Calculated properties

| Compound | Case | Method | Remark | Shift in the top-electrode electron injection barrier, referenced to the stoichiometric interface [eV] |
|---|---|---|---|---|
| a shorted capacitor of polar (Pca21) Hf0.5Zr0.5O2 (111) between Ru(0001) electrodes | 6 cation planes thick, ordered alloy, hcp Ru strained to fit the film, abrupt single-domain model, polarization counted from cubic fluorite, with 1/2 O removed and 1/2 N added for each outermost cation at its top interface, polarized toward the top interface | LDA on r2SCAN+rVV10 geometries | not checked against measurements | -0.34 |